(1 1 0)-oriented tetragonal Ru4IrNiAl4 surface (space group #99), 8.3 Å thick by SevenNet-0 (machine-learned potential) -> surface energy σ 2.22 J/m^2
(1 0 0)-oriented tetragonal Y3Fe2B2N3 surface (space group #139), 6.8 Å thick by r2SCAN meta-GGA (remark: doubtful: it includes the strain energy of another functional's geometry) -> surface energy σ 2.26 J/m^2
(11-20)-oriented rhombohedral CaLa2Ir surface (space group #166), 4.1 Å thick by HSE06 hybrid DFT (remark: doubtful: it includes the strain energy of another functional's geometry) -> surface energy σ 0.80 J/m^2
(10-10)-oriented hexagonal Y3Au2Ag3 surface (space group #189), 12.8 Å thick by r2SCAN meta-GGA -> surface energy σ 1.41 J/m^2
(1 1 0)-oriented tetragonal Y5ScAl4 surface (space group #123), 5.0 Å thick by r²SCAN+SOC (remark: doubtful: it includes the strain energy of another functional's geometry) -> surface energy σ 1.12 J/m^2
(0 1 0)-oriented orthorhombic magnesium cyanamide surface (space group #62), 8.1 Å thick by DFT-LDA (remark: doubtful: it includes the strain energy of another functional's geometry) -> surface energy σ 0.96 J/m^2
(0 1 0)-oriented orthorhombic TaSn2 surface (space group #70), 4.9 Å thick by r²SCAN+SOC (remark: doubtful: it includes the strain energy of another functional's geometry) -> surface energy σ 1.17 J/m^2
(1 1 0)-oriented monoclinic gallium tantalate surface (space group #12), 3.6 Å thick by r2SCAN meta-GGA -> surface energy σ 0.81 J/m^2
(1 1 0)-oriented tetragonal Zr2Al3 surface (space group #83), 14.0 Å thick by GGA-PBEsol -> surface energy σ 2.26 J/m^2
(10-11)-oriented rhombohedral Ta7Ir6 surface (space group #166), 8.9 Å thick by HSE06 hybrid DFT (remark: doubtful: it includes the strain energy of another functional's geometry) -> surface energy σ 3.05 J/m^2
(1 0 0)-oriented tetragonal NaLiTe surface (space group #129), 9.0 Å thick by rMS-RPBEl (remark: doubtful: it includes the strain energy of another functional's geometry) -> surface energy σ 0.34 J/m^2
(0 0 1)-oriented orthorhombic CoGa2 surface (space group #63), 17.2 Å thick by HISS (remark: doubtful: it includes the strain energy of another functional's geometry) -> surface energy σ 1.46 J/m^2